{"formula": "SnSe2", "sg": "P-3m1", "case": "at the lattice parameters of PtSe2", "xc": "PBE+D3(BJ)", "lowest q = 0 optical phonon frequency ν_opt (minus sign if imaginary) [1/cm]": 182.9}
{"formula": "SnTaS4", "case": "sheet", "xc": "GGA-PBEsol", "lowest q = 0 optical phonon frequency ν_opt (minus sign if imaginary) [1/cm]": 14.71}